| Formula | Symmetry | System | Functional | Remark | rms displacement u_rms of atoms from their lattice sites [Å] | max. principal strain vs. ideal crystal of equal volume, any cell, ±2 % points [%] |
|---|---|---|---|---|---|---|
| cubic RuAl (ruthenium monoaluminide) | Pm-3m | randomly distributed substitutional Ge on Al sites, 25.0 per 100 lattice sites, or 50% of the Al sites | GGA-PBEsol | - | 0.05 | 0.2 |
| orthorhombic Co2Si (dicobalt silicide) | Pnma | randomly distributed substitutional Si on Co sites, 6.2 per 100 lattice sites, or 9% of the Co sites, begun with parallel moments | GGA-PBEsol | - | 0.16 | 1.7 |
| cubic Mo (molybdenum) | Im-3m | randomly distributed substitutional Ir on Mo sites, 12.0 per 100 lattice sites | GGA-PBEsol | - | 0.10 | 0.3 |
| NiSi | Pnma | randomly placed Hf atoms on Si sites, 3.1 per 100 lattice sites, or 6% of the Si sites | GGA-PBEsol | many defects may have changed form on relaxing | 0.19 | 2.6 |
| Al | Fm-3m | randomly placed Zr atoms on Al sites, 12.0 per 100 lattice sites | GGA-PBEsol | - | 0.12 | 1.1 |
| Rh | Fm-3m | randomly placed Nb atoms on Rh sites, 2.9 per 100 lattice sites | GGA-PBEsol | - | 0.02 | 0.1 |